Computed values

Crystal	Symmetry	Theory	ΔH$_{f}$ [eV per atom]
Bi$_{4}$SnS$_{4}$	C2/m, no. 12	DFT-PBEsol	-0.21
LuIn$_{3}$C$_{3}$	P6$_{3}$/mmc, no. 194	DFT-r2SCAN	0.35
Ir$_{2}$PtAl$_{3}$	Cmmm, no. 65	DFT-r2SCAN	-1.01
CoRuAs	F$\bar{4}$3m, no. 216	WC	0.01